DFT results

Crystal, Space group, Case, Functional, Remark, Substitution energy [eV]
InGaZnO4, R3m, "Zr dopant on a Zn site, substitution level 1/7", HSE06, doubtful: it includes the strain energy of another functional's geometry, -2.1
Ga2B3P5, Imm2, "Sn substituting for P (next to 1 B), 1 in 15", PBEsol+D3, doubtful: it includes the strain energy of another functional's geometry, 2.1